First-principles data

sX-LDA run on α-zirconium, +4.5% shear strain between [11-20] and [0001] finished: calculated Eg = 0.00 eV; vs measured: unstrained Zr (hexagonal, P63/mmc): band gap 0 eV (a metal, no gap)
HSE06 run on orthorhombic magnesium cadmium oxide (MgCd2O3) (Immm, orthorhombic), on the lattice of MgZn2O3 finished: calculated Eg = 2.46 eV
r²SCAN+SOC run on trigonal Re2SSeTe2 (P3m1, trigonal) finished: average DOS within approximately ±0.2 eV of the Fermi level = 0.606 states/eV per atom, maximum atom-resolved spin moment = 0.830 Bohr magnetons, magnitude of the largest atomic orbital magnetic moment = 0.121 Bohr magnetons
PBEsol run on rhombohedral cadmium aluminum indium oxide (Cd2Al3InO8) (R-3m, rhombohedral) finished: formation enthalpy = -2.24 eV atom⁻¹
MACE-MPA-0+D3(BJ) (machine-learned potential) run on monoclinic ZrCaP2O8 (C2/m, monoclinic) finished: wavenumber of the lowest-lying optical phonon at the Brillouin zone centre (negative if imaginary) = 52.90 1/cm
PET-OMat-S (machine-learned potential) run on HfRuRhGa (F-43m) (remark: without LO-TO splitting) finished: maximum zone-center phonon frequency (no LO-TO splitting) = 202 1/cm
LDA run on cubic intermetallic TiNi2 (Fd-3m, cubic), -1.6% uniaxial strain along [001] finished: average DOS within approximately ±0.2 eV of the Fermi level = 1.323 states/eV per atom, E(ε) − E(0) = 2.021 meV atom⁻¹, stress along the uniaxial loading direction (positive for tension) = -3.502 GPa
HSE06 run on ZrTiCu (I4mm) finished: average DOS within approximately ±0.2 eV of the Fermi level = 0.441 states/eV per atom, ⟨vF⟩ = 3.952 10⁵ m/s
MACE-MPA-0 (machine-learned potential) run on tetragonal gadolinium cobalt germanide (GdCo2Ge2) (I4/mmm, tetragonal) (remark: not the ground state) finished: average volume per atom = 16.2 Å3/atom
SCAN run on tetragonal intermetallic Rh2ZnMg (P4/mmm, tetragonal) finished: formation enthalpy = -0.45 eV atom⁻¹
r²SCAN-L run on Ga4AlP2N2Sb (Imm2) (remark: doubtful: the cell and its end members may not have kept one structure) finished: E_mix (ref. Ga4AlP4Sb and Ga4AlN4Sb, both Imm2) = 58.28 meV atom⁻¹
LDA+SOC run on tetragonal intermetallic TaNb2Mo3 (P4/mmm, tetragonal) (remark: doubtful: it includes the strain energy of another functional's geometry) finished: formation enthalpy = -0.13 eV atom⁻¹